Calculated properties

[r2SCAN+rVV10] germanium zirconium niobium silicon oxide glass (Zr/(Ge+Zr+Nb+Si) = 0.31, Nb/(Ge+Zr+Nb+Si) = 0.18, Si/(Ge+Zr+Nb+Si) = 0.07) (remark: a learned potential made the glass; this method failed its lab check; its conductivities tend to be low): Allen-Feldman thermal conductivity at 300 K = 0.744 W/(m K), thermal diffusivity at 300 K = 0.346 mm²/s
[r2SCAN+rVV10] tin aluminum oxide glass (Sn0.8Al0.2O1.9) (remark: a learned potential made the glass; this method failed its lab check; its conductivities tend to be low): Allen-Feldman thermal conductivity at 300 K = 0.846 W/(m K), thermal diffusivity at 300 K = 0.343 mm²/s
[r2SCAN+rVV10] amorphous Ge35Ga7Se58 (remark: a learned potential made the glass; this method failed its lab check; its conductivities tend to be low): Allen-Feldman thermal conductivity at 300 K = 0.185 W/(m K), thermal diffusivity at 300 K = 0.131 mm²/s
[r2SCAN+rVV10] amorphous Al67Y33 oxide (remark: a learned potential made the glass; this method failed its lab check; its conductivities tend to be low): Allen-Feldman thermal conductivity at 300 K = 1.05 W/(m K), thermal diffusivity at 300 K = 0.443 mm²/s
[r2SCAN+rVV10] amorphous Nb45Ta33Hf22 oxide (remark: a learned potential made the glass; this method failed its lab check; its conductivities tend to be low): Allen-Feldman thermal conductivity at 300 K = 0.656 W/(m K), thermal diffusivity at 300 K = 0.308 mm²/s
[r2SCAN+rVV10] hafnium magnesium oxide glass (Mg/(Hf+Mg) = 0.33) (remark: a learned potential made the glass; this method failed its lab check; its conductivities tend to be low): Allen-Feldman thermal conductivity at 300 K = 0.844 W/(m K), thermal diffusivity at 300 K = 0.324 mm²/s
[r2SCAN+rVV10] Sb-Se-Ge glass (32 at.% Se and 31 at.% Ge, balance Sb) (remark: a learned potential made the glass; this method failed its lab check; its conductivities tend to be low): Allen-Feldman thermal conductivity at 300 K = 0.169 W/(m K), thermal diffusivity at 300 K = 0.123 mm²/s
[r2SCAN+rVV10] amorphous Si43Se57 (remark: a learned potential made the glass; this method failed its lab check; its conductivities tend to be low): Allen-Feldman thermal conductivity at 300 K = 0.179 W/(m K), thermal diffusivity at 300 K = 0.145 mm²/s